At the DFT-PBEsol level, InNbRh₂V (I4mm, No. 107) shows an energy of mixing ΔE_mix (reference states: V₂Rh₂In and Nb₂Rh₂In, both in space group I4/mmm) of 17.94 meV/atom.
According to vdW-DF-cx, NbV3Rh4In2 (Amm2) (remark: doubtful: it includes the strain energy of another functional's geometry) has an energy of mixing ΔE_mix (reference states: V₂Rh₂In and Nb₂Rh₂In, both in space group I4/mmm) of 20.32 meV/atom.